With DFT (PBEsol), we obtain for LiAu3 (space group I4/mmm) ((001) plane strained biaxially by +0.75%) a density of states within about 0.2 eV of the Fermi level of 0.245 states/eV per atom and a mean Fermi velocity of 10.57 10⁵ m/s.